DFT results

compound & space group & method & mean imaginary dielectric constant ε₂ due to interband transitions at wavelengths of 800 to 2500 nm \\
\hline
Sc$_{2}$NiGe$_{2}$ & No. 127 & r2SCAN meta-GGA & 27 \\
Ca4PdAu3 & I4/mmm & r2SCAN meta-GGA & 8.6 \\
Nb2Si & P-62m & r2SCAN meta-GGA & 35 \\
VRuAu & No. 129 & r2SCAN meta-GGA & 61 \\